{"formula": "layered hexagonal (held flat) BeO with Zn on 8.33% of the cation sites", "case": "stress-free, one quasi-random Be44Zn4O48 cell", "xc": "GGA-PBEsol", "remark": "not checked against measurements", "a-axis lattice parameter [Å]": 2.752, "c-axis lattice constant [Å]": 4.999}
{"formula": "clean germanium (111) surface with a 2×2 array of adatoms", "case": "reaction SiH2Br2(g) → SiH2Br* + Br* (dissociative adsorption; SiH2Br goes to the Ge rest atom and Br to the Ge adatom) at an adatom and the nearest rest atom (bare Ge and bare Ge), surface cell area 1.66 nm²", "xc": "transition-state theory on rev-vdW-DF2//r2SCAN+rVV10", "remark": "r2SCAN+rVV10 missed its lab check on barriers", "base-10 logarithm of the per-site rate (s⁻¹, per free site) of barrier crossing from the gas at 1 Torr and 300 °C": 0.8, "base-10 logarithm of the per-site rate (s⁻¹, per free site) of barrier crossing from the gas at 1 Torr and 400 °C": 0.8, "base-10 logarithm of the per-site rate (s⁻¹, per free site) of barrier crossing from the gas at 1 Torr and 500 °C": 0.8, "common logarithm of the rate constant in s⁻¹ for the adsorbed reactant to cross the barrier at 300 °C": 9.1, "common logarithm of the rate constant in s⁻¹ for the adsorbed reactant to cross the barrier at 400 °C": 9.5, "common logarithm of the rate constant in s⁻¹ for the adsorbed reactant to cross the barrier at 500 °C": 9.8}
{"formula": "α-cristobalite SiO2(101) surface with 4.9 single silanol groups per nm²", "case": "band of the skeletal bend at C bonded to three C and Hf (mixed with the skeletal bend at Hf bonded to six C and two O; skeletal bend at CH bonded to two C and Hf; the lower in wavenumber of 2 such; one mode per cell) at the reacting site after the step O-H* + Hf(MeCp)2Me(OMe) → O-Hf(MeCp)Me(OMe)* + MeCpH, 1.6 nm² supercell", "xc": "GGA-PBEsol", "remark": "not checked against measurements; the product may have lower forms", "IR intensity per cell with the field normal to the surface [km/mol]": 0.0}
{"formula": "amorphous In-Ga oxide (In:Ga = 1:1)", "case": "Ga atom (neighbours O at 1.84, 1.92, 1.95 and 2.09 Å; H at 1.63 Å; nearest metal Ga at 3.02 Å; 1.63 Å from the defect) at an O vacancy holding two H (charge 0; as two H on metals; the missing O was bonded to 2 In and 1 Ga; nearest metals Ga at 1.7 Å, In at 2.2 Å, In at 2.2 Å, In at 3.6 Å and Ga at 3.7 Å)", "xc": "HSE06 ΔSCF on r2SCAN geometries", "remark": "not checked against measurements; a learned potential made the glass", "ΔBE(Ga 2p) relative to the Ga mean in the defect-free film [eV]": -0.24}
{"formula": "clean (100) facet of MgO", "case": "ordered monolayer of the carboxylic acid C5H10O2 (R-COOH → RCOO* + H*, R = butyl, H* on a surface anion), grafting density 3.79 molecules/nm², 1 per simulation cell", "xc": "rev-vdW-DF2", "remark": "this kind of calculation missed its lab check; such changes were mostly too negative", "coating-induced vacuum level shift without band bending [eV]": 0.88}
{"formula": "amorphous multicomponent oxide with In, Ga and Zn cations in a mole ratio of 4:1:1", "case": "H atom (of a hydroxyl; nearest O at 0.988 and 1.83 Å; its O has In at 2.16 Å (which has 6 O), In at 2.23 Å (5 O), In at 2.51 Å (6 O)) at interstitial H (charge +1; as a hydroxyl; nearest metals Ga at 2.6 Å, In at 2.6 Å, In at 2.8 Å, In at 3.0 Å and In at 3.3 Å)", "xc": "LAK on r2SCAN geometries", "remark": "such values missed their lab check, which had only other elements; a learned potential made the glass; the structure isn't a minimum in HSE06; includes a lasting rearrangement of the glass", "electric quadrupole coupling constant C_Q of the ²H nucleus [MHz]": 0.225, "electric-field-gradient (EFG) asymmetry η": 0.07}
{"formula": "RuAl", "sg": "No. 221", "case": "vacancy-mediated Ti diffusion, starting from Ti_Ru + V_Ru, lowest-energy pair with Ti moved to the Al site", "xc": "PBEsol on r2SCAN geometries", "remark": "not checked against measurements; an upper bound; activation energies built on it missed their lab check", "migration barrier in all three dimensions [eV]": 2.60, "highest saddle-point energy for solute jumps, relative to the most stable solute–vacancy pair [eV]": 1.80}
{"formula": "adsorbate-free Pt(111) surface", "case": "ordered monolayer of the phosphonic acid C6H7O3P (R-PO(OH)2 → RPO3H* + ½ H2, R = phenyl), grafting density 5 molecules/nm², 2 per simulation cell", "xc": "optB88-vdW on rev-vdW-DF2 geometries", "remark": "this kind of calculation missed its lab check; such changes were mostly too negative; noisy by about 0.05 eV; includes a rearrangement of the surface", "WF shift vs. uncoated substrate [eV]": -2.59}